Calculated properties

At the DFT-r2SCAN level, SrPt3 [R-3m] shows a number of electrons in occupied 5d states per Pt atom of 9.1 and a normalized first moment of the occupied Pt 5d projected density of states about EF of -3.15 eV. At the DFT-r2SCAN level, the aluminum tantalum sulfide AlTa4S8 [P63/mmc] shows an unscreened plasma frequency of 2.55 eV, a √⟨v_F²⟩ of 4.36 ×10⁵ m/s, a resistivity–mean free path product (ρλ) of 33.5 ×10⁻¹⁶ Ω m², a minimum plasma frequency of 1.93 eV, a maximum plasma frequency of 2.81 eV and a ρλ along the most favorable axis of 26.7 ×10⁻¹⁶ Ω m². According to DFT-r2SCAN, the magnesium palladium platinum phosphide Mg2Pd2Pt4P [I4/mmm] (remark: elastically unstable) has a mass per unit volume of 12.3 g/cc. At the r²SCAN+rVV10 level, the rubidium cobalt iron selenide Rb2CoFeSe4 [Fddd] shows a DOS(EF) of 0.48 per eV per atom. According to DFT-HSE06, C22H24CuN14O6 [P-1] has a theoretical band-gap energy of 3.8 eV. At the DFT-r2SCAN level, Hf2ZrNiPd3As4 [Pm] shows an E_form of -0.8 eV/atom. At the DFT-r2SCAN level, the thallium bismuth indium oxide TlBi2InO6 [R3] shows a theoretical lowest direct bandgap including spin-orbit interaction of 2.55 eV. According to r²SCAN+rVV10, LaAu3(CN)6·3H2O [P63/mcm] has a convex hull distance ΔE_hull of 268 meV atom⁻¹, a cohesive energy of 4.95 eV/atom, a mass per unit volume of 4.57 g/cc and a ΔEf with SOC of -0.417 eV/atom. At the DFT-r2SCAN level, the nickel aluminum phosphide Ni5AlP [P4/mmm] shows an elastic modulus c11 of 314 GPa, an elastic modulus c12 of 161 GPa, an elastic modulus c13 of 145 GPa, an elastic modulus c33 of 325 GPa, an elastic modulus c44 of 115 GPa and an elastic modulus c66 of 132 GPa. According to DFT-r2SCAN, Eu-151 Moessbauer spectrometry of lithium europium manganese nitride Li3EuMnN3 [R-3] has a η of the EFG at Eu of 0.00. According to r²SCAN+rVV10, the rubidium cadmium thorium sulfide Rb2CdThS4 [P2/m] has a mean atomic volume of 28 Å³ per atom. According to r²SCAN+rVV10, C5H5BrClN [Pca21] has a me* of 5.80 m₀. At the DFT-r2SCAN level, the praseodymium iron boride PrFe4B4 [P42/n] shows an unscreened plasma frequency of 1.14 eV, a √⟨v_F²⟩ of 1.19 ×10⁵ m/s, a resistivity–mean free path product (ρλ) of 48.4 ×10⁻¹⁶ Ω m², a minimum plasma frequency of 1.08 eV, a maximum plasma frequency of 1.25 eV and a ρλ along the most favorable axis of 44.3 ×10⁻¹⁶ Ω m². According to DFT-r2SCAN, La3Mg4Ni4 intermetallic [Immm] has a real relative permittivity (n² − k²) at 633 nm of -7.2 and an ε2 at 633 nm of 20. According to DFT-r2SCAN, the strontium palladium gold arsenide Sr2PdAuAs2 [P-6m2] has a DOS at the Fermi level (SOC included) of 0.20 per eV per atom. At the r²SCAN+rVV10 level, the lead thorium chloride PbThCl14 [P1] shows a number of electrons in occupied 6s states per Pb atom of 1.3, a mean energy of the filled lead 6s states measured from the valence band edge of -8.18 eV, a number of electrons in occupied 6p states per Pb atom of 1.6, a number of electrons in occupied 6d states per Th atom of 2.0, a number of electrons in occupied 5f states per Th atom of 0.6 and a mean energy of the filled thorium 5f states measured from the valence band edge of -1.39 eV. According to DFT-r2SCAN, Fe4AgAl5 intermetallic [P4/mmm] has a total magnetic moment per atom of 0.0 μ_B/atom. At the DFT-r2SCAN level, Ca3PdZn [P21/m] shows a real relative permittivity (n² − k²) at 633 nm of -8.8 and an ε2 at 633 nm of 8.2. At the r²SCAN+rVV10 level, the barium calcium cadmium sulfide BaCa2CdS4 [Cmcm] shows a convex hull distance ΔE_hull of 65 meV atom⁻¹, a cohesive energy of 4.54 eV/atom and a mass per unit volume of 3.77 g/cc. According to DFT-r2SCAN, ErTmO2(CN2) [P3m1] has a mn* parallel to the (001) plane of 0.57 m₀ and a c-axis electron effective mass of 1.2 m₀. According to DFT-r2SCAN, the nickel aluminum sulfide NiAl2S4 [Imma] has a mean atomic volume of 17 Å³ per atom. According to DFT-r2SCAN, WIr7 intermetallic [Fm-3m] has a mean atomic volume of 14 Å³ per atom. At the r²SCAN+rVV10 level, Cs2LiLaAt6 [Fm-3m] shows an E_form of -1.5 eV/atom. According to r²SCAN+rVV10, the potassium gadolinium gold selenide KGdAuSe3 [Cmcm] has a worst-axis ρ0λ of 172 ×10⁻¹⁶ Ω m² and a spin polarization of the current of 28 %.